Q: What does ωB97M-V//r2SCAN+rVV10 give for atomic Cl adsorbed on bare MgO(100) (coverage 0.71 per nm²) (remark: not checked against measurements)?
A: The E_ads (negative for stable adsorption) is -1.12 eV and the E_ad referenced to 0.5 Cl2 is 0.13 eV.

Task: estimate the r2SCAN+rVV10 result for HfF4(ads) on bare monoclinic-phase WO3(001) (0.92 intact molecules per nm²) (remark: not checked against measurements; partly dissociated, with a bond stretched by over 18%).
Answer: E_ads (negative for stable adsorption) -2.05 eV

Task: estimate the RPA+rSE@PBEsol//r2SCAN+rVV10 result for H2O adsorbed on α-quartz SiO2(10-10) with 7.6 vicinal silanols per nm² (0.76 intact molecules per nm²) (remark: the same calculation in CCSD(T)-corrected RPA+rSE missed its lab check).
Answer: E_ads (negative for stable adsorption) -0.59 eV

Q: What does ωB97M-V//r2SCAN+rVV10 give for AlMe2Cl adsorbed on Ge(100)-(2×1), with one H on each dimer atom (coverage 0.78 per nm², intact) (remark: not checked against measurements; counts from the monomer, though the vapour can be largely dimers)?
A: The E_ads (negative for stable adsorption) is -0.72 eV.

Q: What does RPA+rSE@PBEsol//r2SCAN+rVV10 give for SiMe3Cl adsorbed on Si(100)-(2×1), with one H on each dimer atom (0.85 intact molecules per nm²) (remark: not checked against measurements)?
A: The E_ads (negative for stable adsorption) is -0.30 eV.

Q: What does optB88-vdW//rev-vdW-DF2 give for O2 on Ir(111) in the presence of preadsorbed acac (1.9 ligands/nm²) (1.61 nm² cell, acac: acetylacetonate) (remark: the same calculation in rev-vdW-DF2 missed its lab check on clean surfaces; an adsorbed state may be short-lived)?
A: The adsorption energy (negative values indicate binding) is -1.92 eV.

Task: estimate the r2SCAN+rVV10 result for HF adsorbed at the bare (001) face of β-Mo2N (0.69 intact molecules per nm²) (remark: this method missed its lab check; the surface is metastable, as it has a lower form).
Answer: E_ads (negative for stable adsorption) -0.54 eV

Q: What does rev-vdW-DF2//r2SCAN+rVV10 give for CH4 adsorbed on bare amorphous InGaZnO4 (coverage 0.86 per nm², intact) (remark: not checked against measurements; one small patch, and a learned potential made the glass)?
A: The E_ads (negative for stable adsorption) is -0.28 eV.